Computed values

Calculations on the (100) surface of niobium nickel germanide (NbNiGe) [#62] (6.2 Å film) with DFT-PBEsol yield a WF of 4.8 eV.

With DFT-PBEsol, we obtain for the (10$\bar{1}$0) surface of intermetallic Ta$_{2}$NiAl$_{3}$ [#194] (13.2 Å film) a WF of 4.2 eV.

With DFT-r2SCAN, we obtain for the (001) surface of titanium niobium silicide (TiNb$_{2}$Si$_{6}$) [#21] (19.7 Å film) a WF of 4.0 eV.

Calculations on the (100) surface of Lu2Au2In [P4/mbm] (3.9 Å film) with DFT-r2SCAN yield a WF of 3.7 eV.

Calculations on the (111) surface of intermetallic Ba$_{2}$Sr$_{6}$Au [#225] (14.1 Å film) with r²SCAN+SOC yield a WF of 2.6 eV.

With DFT-PBEsol, we obtain for the (10$\bar{1}$0) surface of Sc$_{3}$AsS$_{2}$ [#164] (6.4 Å film) a WF of 3.7 eV.

Calculations on the (100) surface of intermetallic TaPd [#129] (4.9 Å film) with DFT-r2SCAN yield a WF of 4.1 eV.

With AM05, we obtain for the (010) surface of Au3InSbBi [P21/m] (8.2 Å film) a WF of 3.9 eV.

Calculations on the (110) surface of Zr$_{2}$HfCN$_{2}$ [#139] (4.6 Å film) with DFT-r2SCAN yield a WF of 2.5 eV.

With v2-sregTM, we obtain for the (101) surface of Zr2Sn [I4/mcm] (4.4 Å film) a WF of 3.9 eV.

With r²SCAN+SOC, we obtain for the (100) surface of UBC [#63] (3.6 Å film) a WF of 3.2 eV.

With r²SCAN+SOC, we obtain for the (100) surface of zirconium indium carbide (Zr$_{3}$InC) [#12] (9.7 Å film) a WF of 3.7 eV.

With DFT-HSE06, we obtain for Bi substituting for Ti in a sheet of hafnium titanium telluride (HfTi$_{2}$Te$_{6}$) (1 in 8) a WF of 5.1 eV.

Calculations on the (101) surface of intermetallic VCr$_{2}$Mn$_{3}$ [#123] (8.0 Å film) with DFT-HSE06 yield a WF of 3.9 eV.

With DFT (LDA), we obtain for the (111) surface of Ti6Sn2O [Fm-3m] (14.3 Å film) a WF of 4.1 eV.

Calculations on the (110) surface of intermetallic MnCo$_{4}$Al$_{5}$ [#123] (6.0 Å film) with optPBE-vdW yield a WF of 4.9 eV.

With DFT-HSE06, we obtain for the (110) surface of titanium tungsten nitride (TiWN) [#109] (6.0 Å film) a WF of 3.6 eV.

With DFT-PBEsol, we obtain for the (110) surface of intermetallic Sc$_{5}$Co$_{4}$Pd [#123] (8.7 Å film) a WF of 3.9 eV.

Calculations on the (100) surface of intermetallic Ti$_{5}$Cu [#65] (8.0 Å film) with optB88-vdW yield a WF of 4.0 eV.

Calculations on the (11$\bar{2}$0) surface of hafnium zinc carbide (Hf$_{2}$ZnC) [#166] (4.9 Å film) with DFT-r2SCAN yield a WF of 3.6 eV.

Calculations on the (001) surface of Zr4TaN4 [I4/m] (4.6 Å film) with optPBE-vdW yield a WF of 3.2 eV.

Calculations on the (100) surface of intermetallic TiPt$_{2}$Cu [#139] (7.8 Å film) with TASK yield a WF of 4.6 eV.

Experiment gives Fe2O3 (R-3c) a work function of 5.4 eV. Calculations on the (11$\bar{2}$0) surface of alpha-Fe$_{2}$O$_{3}$ [#167] (9.4 Å film) with AM05 yield a WF of 5.6 eV.

With DFT-PBEsol, we obtain for the (010) surface of Sc$_{3}$GeTe$_{2}$ [#15] (18.1 Å film) a WF of 3.7 eV.